amorphous Si3N4, surface groups: 4.3 NH2/nm² + 4.3 NH/nm², reaction N-H* + MoO2Cl2 → N-MoO2Cl* + HCl at a full inhibitor layer of benzoic acid (bound by PhCOOH + NH2* → C7H5O2* + NH3; 4.3 per nm²), less one molecule per cell,, supercell area of 1.16 nm²
functional: r2SCAN+rVV10
remark: an unconfirmed saddle; one patch of a glass that a learned potential made; the slab has a lower form
r‡(Mo–N) for the reacting atoms: 1.98 Å
r‡(N–H) for the reacting atoms: 1.48 Å
r‡(Mo–Cl) for the reacting atoms: 2.96 Å
r‡(H–Cl) for the reacting atoms: 1.45 Å